Computed values

formula & space group & system & functional & result & lab value \\
\hline
monoclinic CuLa$_2$SiN$_4$ & C2/m, #12 & - & DFT-r2SCAN & crystallographic density D$_x$ 6.01 g/cc; E$_{hull}$ (compound itself excluded from the hull) 160 meV per atom; crystal binding energy relative to isolated atoms 5.54 eV atom⁻¹ & - \\
CrNi2Ga2 & Cmmm & - & DFT-r2SCAN & crystallographic density D$_x$ 8.33 g/cc; E$_{hull}$ (compound itself excluded from the hull) 50 meV per atom; crystal binding energy relative to isolated atoms 3.97 eV atom⁻¹; density of states at the Fermi level 0.38 per eV per atom & - \\
trigonal strontium arsenide & P$\bar{3}$m1, #164 & nonmagnetic calculation & DFT-r2SCAN & crystallographic density D$_x$ 4.08 g/cc; crystal binding energy relative to isolated atoms 3.55 eV atom⁻¹ & - \\
α-tin selenide & - & - & vdW-DF3-opt2 & crystallographic density D$_x$ 6.07 g/cc; E$_{hull}$ (compound itself excluded from the hull) -93 meV per atom & density 6.18 g/cm³ (orthorhombic distorted rock salt, 300 K) \\